Computed values

DFT (PBEsol) gives a neutral Al antisite on the Cu site (AlCu) in RuCu3Al8 in Pm-3m, No. 221 (24-atom cell) a density of states within about 0.4 eV of the Fermi level of 0.389 states/eV per atom.

r2SCAN meta-GGA predicts that a substitutional Fe impurity at the Al site (FeAl) (site 1 of 2) in In4Al2P3As3 in P3m1, No. 156 (1 in 8) has a substitution energy of 2.03 eV.

optB86b-vdW gives the neutral S self-interstitial (S_{i}) in Cd2ZnS3 in Pmn2_1, No. 31 (24-atom cell) a calculated widest gap near the Fermi level of 0.704 eV and a calculated gap between filled and empty levels of 0.704 eV.

DFT-LDA predicts that a substitutional Nb impurity at the Ge site (NbGe) in rutile GeO2 in P4_2/mnm, No. 136 (1 in 16) has a net spin moment of the cell of 0.925 μB and a largest spin moment on one atom of 0.712 μB.

r2SCAN meta-GGA predicts that Ca3MgIn4 in P4/mmm, No. 123 has an energy of formation of -0.47 eV per atom.

HSE06 hybrid DFT predicts that the (010) surface of Ca2MgO3 in Immm (11.6 Å film) has a calculated band gap of 4.20 eV.

PET-MAD-S 1.6 (machine-learned potential) gives AgBiF4 in I4_1md, No. 109 a volume of 18.3 Å³ per atom.

DFT (PBEsol) predicts that a substitutional Mo impurity at the P site (MoP) in chalcopyrite-type CuPN2 (10% Mo) has a net spin moment of the cell of 1 μB.

BEEF-vdW predicts that a thin (001)-oriented layer of GeTe2 (about 12 Å thick, with Se for the outermost Te) has an ionization potential of 5.43 eV.

DFT-LDA predicts that a neutral W-site vacancy (VW) (site 1 of 2) in W2MoAl3N6 in P3m1, No. 156 (48-atom cell) (remark: doubtful: the cells may differ in a second way, such as a distortion that only some of them made, so their differences needn't come from the stated change) has a density of states within about 0.4 eV of the Fermi level of 0.414 states/eV per atom, a net spin moment of the cell of 0.000 μB and a largest spin moment on one atom of 0.000 μB.

r2SCAN+SOC predicts that the (001) surface plane of Ag3Sn4 in C2/m, No. 12 (11.1 Å film) has a work function of 4.20 eV.

DFT (PBEsol) predicts that Au2Cu13 in P-1, No. 2 has a density of states within about 0.4 eV of the Fermi level of 0.290 states/eV per atom, a shear modulus (Hill average) of 47.65 GPa, a Young's modulus (Hill average) of 130.6 GPa, a Poisson's ratio (Hill average) of 0.371, a longitudinal speed of sound in a polycrystal of 4.570 km/s and a transverse speed of sound in a polycrystal of 2.072 km/s.

HSE12s predicts that a neutral Al-site vacancy (VAl) in MgZr2Al in P4/mmm, No. 123 (36-atom cell) has a density of states within about 0.4 eV of the Fermi level of 0.735 states/eV per atom.

HSE06 hybrid DFT gives a (001) film of CaMgF4 (about 8 Å thick (on the ordered crystal's own axes), with Cl for the outermost F) a calculated smallest direct gap of 6.533 eV.

PBEsol+DMFT gives a substitutional Ag impurity at the vanadium site (Ag_{V}) (12-fold site) in V5S4 in I4/m, No. 87 (1 in 15) a largest lasting moment of a d shell in the paramagnet of 0.327 μB and a largest instantaneous moment of a d shell of 1.913 μB.

r2SCAN meta-GGA gives YHf3N4 in P6_3/mmc, No. 194 a lattice constant a of 3.235 Å and a lattice constant c of 21.44 Å.

MACE-MPA-0 (machine-learned potential) predicts that CaNb2O6 in C2/m, No. 12 has a shear modulus (Hill average) of 45.83 GPa, a Young's modulus (Hill average) of 117.6 GPa, a Poisson's ratio (Hill average) of 0.283, a longitudinal speed of sound in a polycrystal of 6.059 km/s, a transverse speed of sound in a polycrystal of 3.331 km/s and an elastic Debye temperature of 454.6 K.

TM gives Y4O in Pm-3m, No. 221 a density of states within about 0.4 eV of the Fermi level of 1.230 states/eV per atom.

optB88-vdW predicts that HfPt2NiSi4 in Pm, No. 6 has a density of states within about 0.4 eV of the Fermi level of 0.357 states/eV per atom.

r2SCAN meta-GGA gives the (010) surface of Zr8CN2 in C2/m (7.7 Å film) a density of states within about 0.2 eV of the Fermi level of 0.777 states/eV per atom.

rev-vdW-DF2 predicts that a neutral Sb-site vacancy (VSb) (site 2 of 3) in GaBPSb in Cm, No. 8 (24-atom cell) has a density of states within about 0.4 eV of the Fermi level of 0.158 states/eV per atom.

HSE06 hybrid DFT predicts that ordered Hg0.25Zn0.75S0.75Se0.25 in R3m, No. 160 has a calculated band gap of 1.75 eV.

r2SCAN meta-GGA gives V4NiPd2 in Cmmm, No. 65 a calculated band gap of 0.00 eV.

r2SCAN+SOC predicts that a neutral Ta vacancy (site 2 of 2) in Ta4WMo5 in P4/mmm (40-atom cell, from the pure elements) (remark: doubtful: it includes the strain energy of another functional's geometry) has a defect formation energy of 5.10 eV.